Computed values

We ran r²SCAN on Pd interstitial migration in theta-Al$_2$O$_3$ (path: the lowest for long-range travel along one line, charge 0) (remark: not checked against measurements) and found that its migration barrier is 0.29 eV, its migration volume (positive if pressure raises the barrier) is -1.2 Å³, its slope of the migration barrier with tensile biaxial strain in the (001) plane is 13 meV/% and its slope of the migration barrier with tensile strain under uniaxial stress along [100] is -4 meV/%.
When Pd interstitial migration in orthorhombic Mo$_2$C (#60) (axes a < c < b) is calculated with r²SCAN (remark: not checked against measurements), the migration barrier (along [001]) is 0.90 eV, the migration barrier (in all three dimensions) is 1.83 eV and the solution energy at the highest saddle (against bulk Pd) is 6.17 eV.
When Au diffusion by exchange with a vacancy in hexagonal Zr (#194) (on Zr's site, paired with a vacancy of Zr) is calculated with RPBE on r²SCAN geometries (remark: not checked against measurements), the migration barrier (within the (001) plane) is 0.77 eV, the upper bound on the migration barrier (in all three dimensions) is 0.88 eV, the top of the highest hop in which the guest moves (above the lowest guest-vacancy pair) is 0.77 eV and the solute-vacancy binding energy (positive if they attract) is 0.12 eV.
When Ir diffusion by exchange with a vacancy in cubic TiN (#225) (on Ti's site, paired with a vacancy of Ti) is calculated with optB86b-vdW on r²SCAN geometries (remark: not checked against measurements; activation energies built on it missed their lab check), the migration barrier (in all three dimensions) is 3.78 eV and the top of the highest hop in which the guest moves (above the lowest guest-vacancy pair) is 1.93 eV.
When Ru interstitial migration in cubic Mo$_3$Si (#223) is calculated with RPBE on r²SCAN geometries (remark: not checked against measurements), the migration barrier (in all three dimensions) is 1.49 eV and the solution energy at the highest saddle (against bulk Ru) is 7.01 eV.
When Bi diffusion by exchange with a vacancy in cubic NbC (#225) (on Nb's site, paired with a vacancy of Nb) is calculated with RPBE on r²SCAN geometries (remark: not checked against measurements; the ideal crystal is unstable in this method; an upper bound; activation energies built on it missed their lab check), the migration barrier (in all three dimensions) is 3.62 eV.
When vanadium interstitial migration in cubic RuSi (#221) is calculated with PBEsol on r²SCAN geometries (remark: not checked against measurements; a lower path may be missing), the migration barrier (in all three dimensions) is 0.19 eV, the solution energy at the highest saddle (against bulk V) is 7.08 eV and the migration barrier as a true interstitial, never resting on a host atom's site is 0.16 eV.
We ran r²SCAN on diffusion of the pair of substitutional Mn and a vacancy on Rh sites in bulk CsCl-type RhAl (remark: not checked against measurements) and found that its migration barrier is 3.69 eV.
We ran optB86b-vdW on r²SCAN geometries on vanadium interstitial migration in tetragonal IrO$_2$ (#136) (remark: not checked against measurements) and found that its migration barrier (along [001]) is 0.18 eV, its migration barrier (in all three dimensions) is 1.48 eV and its solution energy at the highest saddle (against bulk V) is 0.10 eV.
When Os migration by the vacancy mechanism in TiB2 (P6/mmm) (on Ti's site, paired with a vacancy of Ti) is calculated with PBEsol on r²SCAN geometries (remark: not checked against measurements; activation energies built on it missed their lab check), the migration barrier (within the (001) plane) is 6.19 eV, the upper bound on the migration barrier (in all three dimensions) is 9.17 eV and the top of the highest hop in which the guest moves (above the lowest guest-vacancy pair) is 6.19 eV.
We ran RPBE on diffusion of the Al vacancy along the coincidence interface of Al-terminated θ-CuAl2(001) with N-terminated WC-type TaN(0001) (matched at 3:15 surface cells, rotated by 15°, TaN strained by 0.1% and -3.7%) (remark: the same calculation in r2SCAN missed its lab check; an idealized interface) and found that its migration barrier (along [010]) is 1.28 eV, its migration barrier (along [-100]) is 1.28 eV, its migration barrier in the easiest direction minus the bulk's is 0.77 eV and its migration barrier in the easiest direction minus the bulk's, plus the segregation energy is -0.34 eV.
When Ge diffusion by exchange with a vacancy in cubic ZrC (#225) (on Zr's site, paired with a vacancy of Zr) is calculated with r²SCAN (remark: not checked against measurements; a lower path may be missing; activation energies built on it missed their lab check), the migration barrier (in all three dimensions) is 4.70 eV and the top of the highest hop in which the guest moves (above the lowest guest-vacancy pair) is 1.48 eV.